Computed values

We ran r²SCAN+D3(BJ) on a sheet of HfNb2Se6 (C2/m) (2 layers) and found that its mean distance to the nearest neighbour is 2.604 Å, its height between the outermost atoms is 9.532 Å and its mean spacing of the layers is 6.210 Å.
We ran PET-MAD-S 1.6 (machine-learned potential) on the (110) surface of NbSeI (F-43m) (9.4 Å film) and found that its surface energy is 0.76 J/m².
We ran DFT-r2SCAN on a (11-20)-oriented slab of ordered InP₀.₇₅Sb₀.₂₅ (roughly 11 Å in thickness, a {110} face of the cubic parent, outermost antimony substituted with arsenic) and found that its theoretical smallest direct gap is 1.083 eV.
When the (010) surface of orthorhombic YAsSe (Pnma, #62) (7.7-Å-thick slab) is calculated with WC, the ionization energy is 4.93 eV.
We ran DFT-r2SCAN on neutral antisite Ga on the Cu sublattice (Ga_Cu) in tetragonal CuGaBr₄ (I-4, #82) (30-atom host supercell, chemical potentials taken from the elemental phases) and found that its formation energy is 0.28 eV.
We ran DFT-HSE06 on a neutral Ge vacancy (site 1 of 4) in RhNi3Ge4 (Pm) (32-atom cell) and found that its density of states within about 0.4 eV of the Fermi level is 0.284 states/eV per atom.
We ran DFT-PBEsol on the (001) surface of orthorhombic Ti₅Ru₆Sb (Immm, #71) (19.6-Å-thick slab) and found that its work function is 4.69 eV.
When the (100) surface of orthorhombic YMoO₃ (Pnma, #62) (11.8-Å-thick slab) is calculated with DFT-r2SCAN (remark: not the ground state), the largest spin moment on one atom is 1.860 μB.
We ran HSEsol on a substitutional Li atom (Li_Si) in hexagonal diamond silicon (on 1 of 48 sublattice sites) and found that its largest spin moment on one atom is 0.061 μB.
We ran DFT-PBEsol on tetragonal Ti₃RhZn₂ (P4mm, #99) and found that its elastic constant C33 is 162.9 GPa, its elastic constant C44 is 109.0 GPa and its Poisson's ratio (Hill average) is 0.327.
We ran DFT-HSE06 on a Pd substitutional on Pt (Pd_Pt) in trigonal YPt₂B (P3₂12, #153) (on 1 of 18 sublattice sites) (remark: doubtful: it includes the strain energy of another functional's geometry) and found that its substitution energy is 0.50 eV.
We ran HISS+SOC on a 2D sheet of monoclinic TaGaOCl₄ (C2, #5) (3-layer-thick film) and found that its electron effective mass is 0.73 electron masses.
When the neutral O vacancy (V_O) (site 2 of 4) in triclinic Ba₂Ru₃O₁₀ (P-1, #2) (30-atom simulation cell) is calculated with r²SCAN+D3(BJ), the density of states within about 0.4 eV of the Fermi level is 0.517 states/eV per atom.
When a Ti substitutional on Zr (Ti_Zr) (9-fold site) in orthorhombic Zr₃Ga₅ (Cmcm, #63) (on 1 of 12 sublattice sites) is calculated with vdW-DF2, the substitution energy is 0.43 eV.
We ran MACE-MPA-0 (machine-learned potential) on Co2Ag5Al (P4mm) and found that its volume is 15.6 Å³ per atom.
We ran r²SCAN+SOC on the (101) surface of tetragonal Ba₅Sr₄Mg (P4/mmm, #123) (12.9-Å-thick slab) and found that its density of states within about 0.2 eV of the Fermi level is 1.502 states/eV per atom.
We ran DFT (LDA) on the (100) surface of CoAu2Zn5 (I4/mmm) (3.9 Å film) and found that its work function is 4.59 eV.
When Cu4PtAg4 (I4/mmm) is calculated with DFT-r2SCAN, the formation energy is 0.04 eV per atom.
We ran PBEsol+DMFT on a Sc substitutional on Fe (Sc_Fe) in linzhiite (iron disilicide) (x_Sc = 12.5%) and found that its largest lasting moment of a d shell in the paramagnet is 0.320 μB and its largest instantaneous moment of a d shell is 1.638 μB.
We ran r²SCAN+rVV10 on the neutral Pt vacancy (V_Pt) in tetragonal La₄PtZn₃ (P4/mmm, #123) (32-atom simulation cell) and found that its density of states within about 0.4 eV of the Fermi level is 0.876 states/eV per atom.
We ran DFT-PBEsol on trigonal PbBAsO₅ (P3₁, #144) and found that its theoretical widest gap near the Fermi level is 3.453 eV and its theoretical gap between filled and empty levels is 3.453 eV.
We ran DFT-PBEsol on the neutral Al vacancy (V_Al) (12-fold site) in tetragonal ScCoAl₅ (P4/mmm, #123) (28-atom host supercell, chemical potentials taken from the elemental phases) and found that its formation energy is 1.95 eV.
We ran DFT-PBEsol on the (010) surface of monoclinic Ba₂Al (C2/m, #12) (6.8-Å-thick slab) and found that its density of states within about 0.2 eV of the Fermi level is 1.331 states/eV per atom.
We ran DFT-HSE06 on the (100) surface of orthorhombic In₃PAs₂ (Imm2, #44) (4.3-Å-thick slab) and found that its electron affinity is 3.28 eV.